PBEsol run on Y2HfSiO7 in Cm, neutral point defect V_{O} (site 1 of 5), supercell size: 33 atoms finished: average nearest-neighbor outward relaxation at the defect site = -0.024 Å, maximum atomic displacement in the host lattice = 0.069 Å
rSCAN run on A-type Lu2O3(0001) surface in P-3m1, film thickness 17.2 Å finished: ionization potential (IP) = 6.80 eV